r2SCAN+rVV10 run on Bi3SbSeTe5 [Cm, No. 8] finished: theoretical smallest direct gap = 0.506 eV